Formula, Case, Functional, Remark, ¹⁷⁷Hf Fermi contact hyperfine interaction [MHz], Dipolar ¹⁷⁷Hf hyperfine coupling constant T (A∥ = a_iso + 2T) [MHz]
baddeleyite-type HfO2, "titanium-for-hafnium substitution complexed with a missing oxygen atom, charge -2, spin 1, on the O site with 4 Hf at a mean 2.20 Å, about C1 symmetry, nucleus: Hf with 6 O at 2.05 to 2.26 Å, 3.25 Å from the atom with the most spin", HSE06 hybrid DFT, hardly checked against measurements for such a metal; the isotropic part lacks core polarization, -8.16, 0.86